First-principles data

Calculations on CaAg₂Ge₂ (100) [I4/mmm] (thickness t = 8.6 Å) with DFT-HSE06 (remark: doubtful) yield a density of states N(E) averaged over approximately E_F ± 0.2 eV of 0.247 states/eV per atom.

With DFT-HSE06, we obtain for the (100) surface of RuCu5 [C2/m] (15.4 Å film) a density of states N(E) averaged over approximately E_F ± 0.2 eV of 0.308 states/eV per atom.

Calculations on Ag₇Al₃ (110) [Pmm2] (thickness t = 9.4 Å) with DFT-PBEsol yield a density of states N(E) averaged over approximately E_F ± 0.2 eV of 0.319 states/eV per atom.

Calculations on BaCuMnSe₃ (110) [Cmcm] (thickness t = 11.4 Å) with optB88-vdW yield a density of states N(E) averaged over approximately E_F ± 0.2 eV of 0.362 states/eV per atom, a spin polarisation near the Fermi level of 91.97 % and a maximum spin magnetic moment on a single atom of 4.110 Bohr magnetons.